DFT results

compound, space group, method, remark, result
BaZn₂Al₂, "I4/mmm, tetragonal", r²SCAN, -, unscreened plasma energy of free electrons 5.42 eV; lowest plasmon 11.23 eV; plasmonic quality −ε1/ε2 at 633 nm 0.12; sunlight absorbed by an opaque piece 39 %; daylight through a 10 nm film 25 %; width of hyperbolic range 0.00 eV
BaCuTe₂O₇, "Ama2, orthorhombic", r²SCAN, -, "electrons per atom (filled shells, Te 5p) 1.6; band centre from the valence band top (filled shells, Te 5p) -5.42 eV; electrons per atom (filled shells, O 2p) 5.1; band centre from the valence band top (filled shells, O 2p) -3.14 eV"
Y₅Rh₄Au, "P4/mmm, tetragonal", r²SCAN, -, reflectance (450 nm) 35 %; reflectance (550 nm) 39 %; reflectance (633 nm) 60 %; reflectance (650 nm) 62 %
Y₂(SO₄)₃, "C2/c, monoclinic", r2SCAN shifted to the HSE06 gap, -, refractive index at long wavelengths 1.65; electronic permittivity 2.71; refractive index at 589 nm 1.66; birefringence at long wavelengths 0.028; birefringence at 589 nm 0.030; Abbe number 71
Sr₃Fe₂MoO₉, "C2/m, monoclinic", r2SCAN+U shifted to the HSE06 gap, -, calculated onset above band gap 0.49 eV; onset of direct absorption at 10 per μm 3.42 eV; direct absorption at 589 nm 0.00 per μm; efficiency of an ideal solar cell 0.5 μm thick by direct absorption 8.3 %
Na₂MgGaF₇ weberite, -, HSE06, -, calculated least direct gap 8.49 eV; calculated band gap with spin-orbit coupling 8.33 eV
Rb2MnSe2S, P-1, r2SCAN+rVV10, -, volume 31.2 Å³/atom
NaGa2I8, C2/m, r2SCAN+rVV10, -, nearest neighbours (Ga–I) 2.55 Å; nearest neighbours (Na–I) 3.11 Å
BiAlTeO₆, "P3̄1c, trigonal", r²SCAN, -, distance to the next valence band 1.10 eV
Y₃GaS₆, "Cmc2₁, orthorhombic", r²SCAN, -, "electrons per atom (filled shells, Y 4d) 1.7; electrons per atom (filled shells, Ga 4s) 0.9; band centre from the valence band top (filled shells, Ga 4s) -7.56 eV; electrons per atom (filled shells, Ga 4p) 1.7; electrons per atom (filled shells, S 3p) 4.7; band centre from the valence band top (filled shells, S 3p) -1.99 eV"
FeZn₅, "Cmmm, orthorhombic", r²SCAN, -, log moment slope with log volume 0.94; hydrostatic bulk modulus 109 GPa
Sr₂NiZnN, "P4/mmm, tetragonal", r²SCAN, "metallic, and in good metals electrons carry most of the heat", electronic thermal conductivity by Wiedemann Franz at 300 K (PBEsol) 43 W/(m K); bulk over shear modulus 1.89; longitudinal sound speed 4.60 km/s; transverse sound speed 2.57 km/s; mean sound speed 2.86 km/s; Debye temperature 308 K; minimum lattice thermal conductivity 0.71 W/(m K)
K₃Nd₂SbTe₆, "C2/m, monoclinic", HSE06, 4f levels left out, calculated least direct gap 2.47 eV; calculated band gap with spin-orbit coupling 2.21 eV; calculated least direct gap with spin-orbit coupling 2.29 eV
CaRh₃Ge₂, "P6/mmm, hexagonal", r²SCAN, -, absorption of a small sphere in water (400 to 700 nm) 22 μm²/μm³; absorption of a small sphere in water (700 to 1350 nm) 3.6 μm²/μm³
K₂PbP₂O₇, "P1̄, triclinic", HSE06, -, calculated band gap 5.73 eV
InCr₅S₈, "P1, triclinic", r²SCAN, -, mean Bader charge (In) 0.73 e; mean Bader charge (Cr) 1.39 e; mean Bader charge (S) -0.96 e